Crystal  Functional  Remark  Shortest bond from adsorbate Mo to surface N [Å]  Shortest bond from adsorbate Mo to surface Mo [Å]  Shortest bond from adsorbate I to surface Mo [Å]  Longest Mo-I bond length within the adsorbate [Å]
MoI2 adsorbed on Mo/N-terminated β-Mo2N(001)  rev-vdW-DF2  the program warned about an electronic state  2.06  2.24  2.89  2.81